formula  space group  case  method  remark  conduction band minimum below the vacuum level [eV]
AgBSe2  P-1  sheet, 2 layers  PBEsol+D3(BJ)  -  4.18
In3SeF7  -  isolated sheet  DFT-PBEsol  doubtful  4.52
(010)-oriented alpha-ruthenium tetraphosphide surface  P2_1/c, monoclinic  t_film = 7.0 Å  DFT-PBEsol  -  5.19
(010)-oriented monoclinic CdHg2S3 surface  Cc, monoclinic  t_film = 6.2 Å  HLE16  -  5.14
MgZnSSe  P63mc  (10-10) surface, 6.9 Å film  AM05  -  3.58
MgCuAs  -  (11-20) slab, thickness t ≈ 8 Å (ordered-cell indices), Zn substitution at the outermost Mg sites  DFT-PBEsol  -  4.51
(110)-oriented tetragonal Mg2CdN2 surface  I4/mmm, tetragonal  t_film = 6.6 Å  DFT (LDA)  -  3.89
(010)-oriented orthorhombic YWN3 surface  Ama2, orthorhombic  t_film = 14.5 Å  vdW-DF-C09  -  3.15
HfSeH2  R-3m  sheet, 2 layers  r2SCAN+rVV10  -  4.74
HgTeSe2  -  sulfur replacing selenium in a sheet, 1 out of 24  DFT (LDA)  -  4.10
(001)-oriented orthorhombic dilead trioxide surface  Pnma, orthorhombic  t_film = 8.8 Å  WC  -  4.11
MgLu2TiO6  P21/c  (010) surface, 11.1 Å film  HSE03  -  2.35
AlBN2  P-4m2  (100) surface, 4.2 Å film  DFT-HSE06  -  3.68
SnTiO3  -  neutral Sn vacancy in a sheet, 30-atom cell  DFT-HSE06  doubtful  3.09
KZnP  -  (11-20) slab, thickness ~8 Å, Cs replacing the outermost K atoms  PBEsol+D3(BJ)  -  1.79
(110)-oriented monoclinic calcium pyrovanadate surface  C2/m, monoclinic  t_film = 16.7 Å  DFT-HSE06  -  2.93
trigonal boron monoselenide  P-3m1, trigonal  isolated sheet, thickness 1 layer  EV93  -  2.16
(100)-oriented tetragonal GeSc2Te4 surface  I-4m2, tetragonal  t_film = 8.7 Å  DFT-HSE06  -  3.85
InRhF6  C2/m  sheet, 2 layers  HSE12  -  4.74
Pt3TeS4Se  -  neutral Te-on-Se antisite in a sheet, 36-atom cell  TASK  doubtful  3.56
RbLiCd3O4  Cm  (010) surface, 3.7 Å film  DFT-HSE06  -  1.62
(010)-oriented orthorhombic Al3As2Sb surface  Pmn2_1, orthorhombic  t_film = 12.4 Å  rVV10  -  4.32
(100)-oriented tetragonal AgCuIn2Te4 surface  I-42m, tetragonal  t_film = 15.8 Å  DFT-HSE06  -  4.86
monoclinic ZrTeSe4  C2/m, monoclinic  isolated sheet, thickness 1 layer  rev-vdW-DF2  -  4.78
YZnPS  -  isolated sheet  DFT-HSE06  -  4.84
SrBiO3  -  (11-20) film, about 12 Å thick (on the ordered crystal's own axes), with S for the outermost O  DFT-r2SCAN  -  5.15
(10-10)-oriented hexagonal Al3PAs2 surface  P6_3mc, hexagonal  t_film = 6.9 Å  DFT-PBEsol  -  3.94
Ca2Zr3O8  C2/m  (100) surface, 15.7 Å film  DFT-PBEsol  -  0.78
Cs2AgRhF6  Fm-3m  (110) surface, 6.2 Å film  DFT-r2SCAN  -  3.79
(11-20)-oriented rhombohedral Cd4ZnSe2Te3 surface  R3m, rhombohedral  t_film = 8.8 Å  DFT-r2SCAN  -  3.90
monoclinic Sr2SnI6  C2/m, monoclinic  isolated sheet, layer count 2  optB86b-vdW  -  3.80
(11-20)-oriented rhombohedral NaLuSe2 surface  R-3m, rhombohedral  t_film = 8.0 Å  DFT-HSE06  -  2.50